Computed values

Within ωB97M-V//ωB97X-D3(BJ), anion dissociation (TaCl₄(OSiH₃)⁻ → TaCl₃(OSiH₃) + Cl⁻, gas phase) (remark: not checked against measurements) is found to have a dissociation energy at 0 K of 2.63 eV.

the gas-phase dissociation SiH2FBr⁺ → SiHFBr + H⁺ was studied in ωB97M-V//ωB97X-D3(BJ) (remark: not checked against measurements), where its dissociation energy at 0 K equals 6.64 eV.

Within ωB97M-V//ωB97X-D3(BJ), the gas-phase dissociation GeHMe2Cl⁻ → GeHMe2⁻ + Cl (remark: not checked against measurements; the ion is at best metastable; a dipole-bound anion wouldn't show in this basis) is found to have a dissociation energy at 0 K of 2.94 eV.

Within ωB97M-V//ωB97X-D3(BJ), the gas-phase dissociation LaMeCl2⁺ → LaMeCl + Cl⁺ (remark: not checked against measurements) is found to have a dissociation energy at 0 K of 10.22 eV.